Computed values

| Compound | Space group | Case | Functional | Remark | Result |
|---|---|---|---|---|---|
| Pd2Si | P-62m | Fe2P-type structure, in tension along [0001], other stresses relaxed | r²SCAN | past the first instability in r2SCAN | transverse strain perpendicular to the loading direction and to [2-1-10] at 12.5% tensile strain -4.0 %; transverse strain perpendicular to the loading direction and to [2-1-10] at 15% tensile strain -4.6 %; transverse strain perpendicular to the loading direction and to [2-1-10] at 17.5% tensile strain -5.1 %; transverse strain perpendicular to the loading direction and to [2-1-10] at 20% tensile strain -5.6 %; transverse strain perpendicular to the loading direction and to [2-1-10] at 22.5% tensile strain -6.0 %; transverse strain perpendicular to the loading direction and to [2-1-10] at 25% tensile strain -6.4 % |
| cubic indium arsenide (InAs) | F-43m | constant hydrostatic P = 8 GPa, tension ∥ [100], other σij relaxed, σ and ε referenced to the state under P alone | r²SCAN | past the first instability in r2SCAN | transverse strain along [010] at 32.5% tensile strain -11.2 % |